OH-terminated α-cristobalite SiO₂(101) bearing 4.9 single Si–OH groups per square nanometer, C atom (in C10H12HfLaO3; bonded to H, 2 C and La; one of 10 alike) of the adsorbed product of the step Hf-O-H* + LaCp3 → Hf-O-La(C5H5)2* + CpH (earlier: HfCl4 binds at O-H and loses Cl as HCl, then H2O replaces the grafted group's Cl with OH, releasing HCl (three times)), θ = 0.61 nm⁻² / HSE06 ΔSCF on r2SCAN+rVV10 geometries (remark: not checked against measurements; the product may have lower forms; less sure, as electrons probably drifted into a level that the hole pulls down) / core-level C 1s binding-energy shift (relative to C bonded to H, 2 C and La in gaseous LaCp3): 0.11 eV